{"compound": "W((CH3)3CN) adsorbed on Si-terminated tetragonal WSi2(112)", "method": "rev-vdW-DF2", "shortest W–Si bond length between adsorbate and surface [angstrom]": 2.51, "nearest-neighbor distance from adsorbate W to surface W [angstrom]": 3.29, "length of the C–C bond in the adsorbed state [angstrom]": 1.54, "intramolecular W–N bond length of the adsorbed species [angstrom]": 1.77, "intramolecular C–N bond length of the adsorbed species [angstrom]": 1.43}